DFT results

## NiAs-type MgO
r2SCAN+U results
calculated band gap: 5.34 eV
experimental value: MgO (magnesia, Fm-3m): band gap = 7.8 eV

## LiB (P63/mmc)
DFT-HSE06 results
calculated band gap: 0.00 eV

## Al2GeTa (I4/mmm)
DFT-r2SCAN results
calculated band gap: 0.00 eV

## MoO8RbVZn2 (P2_1/c)
DFT-HSE06 results
calculated band gap: 4.38 eV

## CuN2O6 (I4_1/a)
r2SCAN+U results
calculated band gap: 1.85 eV

## HfSnO3 (Pnma)
DFT-r2SCAN results
calculated band gap: 2.19 eV

## Cs2O9Ti3Zr (P6_3/m)
r2SCANh results
calculated band gap: 5.39 eV

## FeGe2OsW2 (P-4m2)
HSEsol results
calculated band gap: 0.40 eV